formula & symmetry & system & functional & remark & result \\
\hline
Si-Br bond cleavage in Si(SiH$_3$)$_3$-Br (cluster model of halogen-etched Si) by aqueous OH⁻ & - & extra explicit H2O: 4, etchant: 1 mol/L, pathway: direct, no adduct & ωB97M-V/SMD//B3LYP-D4 & this method missed its lab check; the change with temperature is unreliable; rough, as its top isn't a saddle & Gibbs energy barrier at 80 °C (largest rise from the reactants or any minimum reached first) 40.5 kJ/mol; log10 of the Eyring rate per bond in s⁻¹ (80 °C, 1 mol/L of etchant) 6.9 \\
Ge-Si bond oxidation in an aqueous medium with HO$_2$⁻ as the oxidant (SiGe represented by a GeH(SiH$_3$)F-SiH$_3$ cluster) & - & 3 additional explicit water molecules, 1 M etchant, stepwise oxidation & ωB97M-V/SMD//B3LYP-D4 & this method missed its lab check; no saddle was found, so a constrained structure stands in for it & electronic energy of the first transition state relative to the separated reactants -32.5 kJ/mol \\
zincblende gallium phosphide & F$\bar{4}$3m, cubic & complex formed by a hafnium atom occupying a gallium lattice site and a gallium monovacancy (Hf$_{Ga}$–V$_{Ga}$), lowest-energy state along the hop path & DFT (r2SCAN) & a rival form or path lies close; not checked against measurements & relaxation volume (charge -2, Fermi level at the valence band top) -6.4 Å³; relaxation volume (charge -2, Fermi level at the conduction band bottom) -0.2 Å³ \\
the reaction Si3H8* + I* → SiH3SiH2SiH2* + HI* on Sc/Si-terminated ScSi(010) (axes c < a < b) & - & - & RPBE//rev-vdW-DF2 & not checked against measurements; an adsorbate has partly split & reaction energy (each species adsorbed separately) 2.13 eV \\
RhSi & Pnma & Fe on Rh's site & optB86b-vdW on r²SCAN geometries & - & magnetic moment of Fe 1.25 μB \\
monoclinic zirconia & P2$_1$/c, monoclinic & platinum atom occupying a zirconium lattice site (Pt$_{Zr}$), net magnetization 1 μB (q = -1), 0 μB (q = -2), metastable geometry for q = -1 & DFT (r2SCAN) & one charge is never the lowest (negative U); the host also self-traps holes; such energies were too low in their lab check & vertical emission energy if radiative (hole capture at charge -2) 0.75 eV; vertical photoionization energy (hole release from charge -1) 2.62 eV \\
the reaction MoO2Br2(g) + 5 SiH2I2(g) → MoSi2(s) + SiBr2(g) + 2 SiO(g) + 5/2 H2(g) + 5 HI(g) + 5 I(g) & - & - & RPBE//rev-vdW-DF2 & this method missed its lab check, putting depositions too far uphill & electronic reaction energy 13.36 eV; reaction free energy with each gas at 1 bar (200 °C) 7.84 eV; reaction free energy with each gas at 1 bar (300 °C) 6.77 eV; reaction free energy with each gas at 1 bar (400 °C) 5.70 eV \\
In-Ga-O in the amorphous phase (In:Ga at. ratio 1:5) & - & O atom (bonded to 1 In and 2 Ga; 3.31 Å from the defect) at interstitial H (charge +1; as a hydroxyl; nearest metals Ga at 2.5 Å, Ga at 2.6 Å, In at 2.8 Å, Ga at 2.8 Å and Ga at 2.8 Å) & HSE06 on r²SCAN geometries & such values missed their lab check; a learned potential made the glass; includes a lasting rearrangement of the glass & quadrupole coupling C_Q of ¹⁷O 5.99 MHz \\
Nb4N3 & I4/mmm & dissolved Y, rich limits set by the pure elements or spontaneous vacancies, ignoring other compounds & PBEsol on r²SCAN geometries & the same calculation in r2SCAN missed its lab check & equilibrium activation energy of diffusion by Nb vacancies, from its most stable site (Nb-rich) 6.06 eV; equilibrium activation energy of diffusion by Nb vacancies, from its most stable site (N-rich) 4.02 eV \\
Ga-Zn-O in the amorphous phase (Ga:Zn at. ratio 1:1) & - & O atom (bonded to 2 Ga and 1 Zn; 3.84 Å from the defect) at an O vacancy holding one H (charge -1; as H on metal; the missing O was bonded to 2 Ga and 1 Zn; nearest metals Ga at 1.2 Å, Ga at 1.7 Å, Zn at 2.7 Å, Ga at 3.5 Å and Zn at 3.6 Å) & LAK on r²SCAN geometries & such values missed their lab check; a learned potential made the glass; metals trap two of the electrons & quadrupole coupling C_Q of ¹⁷O 4.98 MHz \\
Ar at the Σ5 (310)/[001] symmetric tilt GB in body-centred cubic Mo & - & Γ = 1/0.78 atoms/nm² & DFT (PBEsol) & the same calculation in r2SCAN missed its lab check & segregation energy from a substitutional site in bulk Mo (negative if bound) (most stable site) -1.50 eV \\
HfO$_2$/SiO$_2$/Si(001) stack with La doping in the dielectric & - & O atom (bonded to 2 Si at 1.66 to 1.67 Å and 1 La at 2.71 Å; 2.5 Å from the defect's centre; at the SiO2/HfO2 interface nearest the channel's upper face) at an O vacancy with added F (charge +1; at the SiO2/HfO2 interface nearest the channel's upper face) in a stack & hybrid DFT (HSE06) & one small model of the interface & intrinsic-atomic-orbital (IAO) charge of O (ground state) -0.88 e \\
α-quartz silica & - & complex formed by a boron atom occupying a silicon lattice site and copper at an interstitial site (B$_{Si}$–Cu$_{i}$), net magnetization 1 μB (q = -1), 0 μB (q = -2), metastable geometry for q = -2 & DD-r²SCAN & one charge is never the lowest (negative U); such values missed their lab check & emission width at 0 K (hole capture at charge -2) 0.68 eV \\
product complex of the gas-phase protolysis Rh(C2H4)2(acac) + HI → Rh(C2H4)2I + Hacac & - & singlet; Hacac: acetylacetone (enol), acac: acetylacetonate & ωB97M-V//ωB97X-D3(BJ) & not checked against measurements & enthalpy at 298 K relative to the separated reactants -63.0 kJ/mol \\
In-Zn-O in the amorphous phase (In:Zn at. ratio 1:2) & - & Zn atom (neighbours O at 1.95, 1.95 and 2.01 Å; H at 1.60 Å; nearest metal Zn at 2.67 Å; 1.6 Å from the defect) at an O vacancy holding one H (charge -1; as H on metal; the missing O was bonded to 4 Zn; nearest metals Zn at 1.7 Å, Zn at 1.7 Å, Zn at 1.9 Å, Zn at 2.3 Å and Zn at 3.2 Å) & LAK on r²SCAN geometries & such values missed their lab check; a learned potential made the glass; it may ionize in a larger cell; metals trap two of the electrons, and in HSE06 such forms are almost never as stable as charge +1; the sign means little, as η is near 1 & quadrupole coupling C_Q of ⁶⁷Zn 18.6 MHz; field-gradient asymmetry η 0.89 \\
HfO2 & Pca21 & In on Hf's site, charge -2, spin 1/2, about C1 symmetry, nucleus: O with 3 Hf at 2.10 to 2.17 Å and 1 In at 2.26 Å, 2.26 Å from the atom with the most spin & hybrid DFT (HSE06) & this charge is never the stable one; the electron may be partly the host's own & principal ¹⁷O hyperfine value (smallest in size) -80.9 MHz; principal ¹⁷O hyperfine value (middle in size) -81.1 MHz; principal ¹⁷O hyperfine value (largest in size) -97.4 MHz; core-polarization part of the isotropic ¹⁷O hyperfine coupling 3.02 MHz \\
gas-phase dissociative electron attachment e⁻ + NiCpF → NiF⁻ + Cp & - & - & CCSD(T)//ωB97X-D3(BJ) & not checked against measurements; a ground state's spin is unsure; an electronic state is unsure & thermochemical threshold energy at 0 K 2.63 eV \\
In-Zn-O in the amorphous phase (In:Zn at. ratio 1:5) & - & O atom (bonded to 4 Zn; 2.65 Å from the defect) at an O vacancy (charge 0; the missing O was bonded to 1 In and 3 Zn; nearest metals Zn at 1.3 Å, Zn at 1.5 Å, Zn at 2.1 Å, In at 2.6 Å and In at 3.4 Å) & DFT (r2SCAN) & such values missed their lab check; a learned potential made the glass; includes a lasting rearrangement of the glass & quadrupole coupling C_Q of ¹⁷O -2.17 MHz; field-gradient asymmetry η 0.71 \\
Si(111), with one OH on each top Si atom & - & ordered monolayer of the aminosilane C22H49NSi (O-H* + R-SiMe2(NMe2) → O-SiMe2R* + HNMe2, R = octadecyl), 2.23 molecules per nm², 2 per cell & rev-vdW-DF2 & - & number of gauche bonds in the tails 0 per cell; mean number of bonds to the surface 1 per molecule; mean bond length from the molecule's Si to the surface's O 1.67 Å \\
excess Pt atom in non-crystalline Si$_3$N$_4$ & - & averaged over cells with only the lowest-energy site of each counted & r²SCAN+rVV10 on r²SCAN geometries & not checked against measurements; a learned potential made the glass; the guest binds to a flaw of the glass in some cells; charge or spin leaves the guest in some cells & transition level above valence band (0/-1) 2.28 eV \\
the aqueous cleavage of the Ge-O bond of Ge(GeH3)2(OH)-OGeH3 (a cluster model of germanium's native oxide) by HF with H3O⁺ & - & 3 further explicit waters, etchant at 1 mol/L, its parts already together, an alternative to the lowest path found, associative path & r²SCAN-D4/SMD//B3LYP-D4 & this method missed its lab check & Gibbs energy barrier at 25 °C (largest rise from the reactants or any minimum reached first) 20.3 kJ/mol \\
4H-silicon carbide & - & complex formed by a titanium atom occupying a silicon lattice site and a carbon interstitial (Ti$_{Si}$–C$_{i}$), 4H polytype, charge -1, spin 1/2, on the quasi-cubic site of Si, about Cs symmetry, nucleus: Si with 4 C at 1.84 to 1.91 Å, 4.39 Å from the atom with the most spin, mean of 2 alike & hybrid DFT (HSE06) & the isotropic part lacks core polarization & isotropic ²⁹Si hyperfine coupling a -15.0 MHz; axial ²⁹Si hyperfine coupling b (A∥ = a + 2b) -1.09 MHz \\
the reaction SiH4* + F* → SiH3* + HF* on Si-terminated TaSi2(10-12) precovered with 15.7 F per nm² & - & 1.53 nm² cell & rev-vdW-DF2 & this method missed its lab check on clean surfaces' barriers; the surface itself rearranges; the layer rearranges into a lower form than its reference; the layer has a lower arrangement that the search missed; the search may have missed a lower arrangement of the layer; may include a further rebuilding of the surface; a lower path, on which other bonds change too, may exist & reverse activation barrier from the separately adsorbed products 1.45 eV \\
the reactant complex of the gas-phase protolysis Nb(NH2)Cl4 + NH3 → Nb(NH2)2Cl3 + HCl & - & singlet & ωB97M-V//ωB97X-D3(BJ) & not checked against measurements & enthalpy at 298 K relative to the separated reactants -88.0 kJ/mol \\
reaction of the OH⁻ anion with ScCl$_2$(H$_2$O)–NHSc(OH)$_2$(H$_2$O) (model compound for ScN) that cleaves the Sc–N linkage in water & - & hydrolytic pathway, 1 M etchant, 3 added explicit waters & ωB97M-V/C-PCM//B3LYP-D4 & this method missed its lab check; the metal has fewer neighbors than in many solids, so may react far more easily than its film; the metal may hold too few waters; ωB97M-V's barriers on metals are below measured ones; forms with a further bridge, which can be much lower, were left out & Gibbs energy barrier at 25 °C (largest rise from the reactants or any minimum reached first) 63.3 kJ/mol; log10 of the Eyring rate per bond in s⁻¹ (25 °C, 1 mol/L of etchant) 1.7 \\
reaction TiCpCl3* + SiI3* → TiCpCl2* + SiClI3* on Si-terminated C49-TiSi2(021) (axes a < c < b) & - & - & harmonic transition-state theory on RPBE//rev-vdW-DF2 & the surface itself rearranges; only an estimate, as no saddle converged; further bonds break past the saddle & log10 of the backward rate constant in s⁻¹ (300 °C, per site at unit coverages) 1.1 \\
reaction chain-C6* → CCCCC* + C* on Al/Co-terminated CoAl(110) & - & chain-C6: a chain of bare carbon atoms & harmonic transition-state theory on RPBE//rev-vdW-DF2 & - & log10 of the backward rate constant in s⁻¹ (300 °C, per site at unit coverages) 1.3 \\
a single Re adatom on monolayer MoS2 & - & unreacted with the surface & rev-vdW-DF2 & the same calculation in r2SCAN+rVV10 missed its lab check; the intact adatom is only metastable & binding energy against the free atom (positive if bound) 1.86 eV \\
reaction Rh(cyclo[CH2CH2CHCHCH2CHCHCH])(Cp)* → Rh(Cp)* + cyclo[CH2CH2CHCHCH2CHCHCH]* on Rh(100) & - & - & harmonic transition-state theory on rev-vdW-DF2 & this method missed its lab check on barriers; an adsorbate's ring lies on the surface, and has nearly left its metal; close to its periodic image, so may depend on the cell's size; DFT didn't follow the whole path; an earlier saddle may be higher & log10 of the forward rate constant in s⁻¹ (200 °C) 7.0; log10 of the forward rate constant in s⁻¹ (300 °C) 7.9; log10 of the forward rate constant in s⁻¹ (400 °C) 8.6 \\
Ru(CO)$_2$* dissociation into Ru(CO)* and CO* on the Al/Ru-terminated RuAl(110) surface & - & - & harmonic transition-state theory on RPBE//rev-vdW-DF2 & - & log10 of the forward rate constant in s⁻¹ (200 °C) 11.2; log10 of the forward rate constant in s⁻¹ (300 °C) 11.6; log10 of the forward rate constant in s⁻¹ (400 °C) 11.9; log10 of the backward rate constant in s⁻¹ (300 °C, per site at unit coverages) 11.5 \\
chlorine-passivated Si$_{0.5}$Ge$_{0.5}$(100)-2×1 surface (one Cl on each dimer atom) & - & C atom (in C5H5; bonded to H and 2 C; one of 3 alike) of reacted MgCp2 (turned into C10H10ClMg (with Cl from the slab, on Cl and Si)), adsorbate coverage of 0.82 per nm² & r²SCAN on r²SCAN+rVV10 geometries & one random arrangement of the alloy; other products may be lower; less sure, as electrons probably drifted into a level that the hole pulls down & Bader charge of C (with the core hole, counting its charge) -1.20 e; adsorbate's gain of Bader electrons with the core hole (which overstates the charge transfer) 0.29 \\
Pca2₁ HfO$_2$ with 6.25% In on cation sites, compensated by vacancies on 1.56% of O sites & - & film constrained in plane to the (111) net of the polar phase, biaxially strained by 0%, own lowest-energy orientation, alloy modeled by one Hf$_{30}$In$_2$O$_{63}$ SQS & r²SCAN+rVV10 & not checked against measurements & energy relative to the polar Pca21 film 0.0 meV per formula unit \\